Simulation summary

DFT-HSE06 predicts that substitutional tantalum on the hafnium site complexed with hydrogen in an interstitial position in ferroelectric orthorhombic HfO2 (charge -3, spin 1/2, about C1 symmetry, nucleus: Hf with 7 O at 2.06 to 2.19 Å, 3.48 Å from the atom with the most spin) (remark: hardly checked against measurements for such a metal; the electron may be partly the host's own; the isotropic part lacks core polarization) has an isotropic hyperfine coupling constant of ¹⁷⁷Hf of 14.1 MHz and a ¹⁷⁷Hf anisotropic hyperfine parameter b (A∥ = a + 2b) of -0.41 MHz.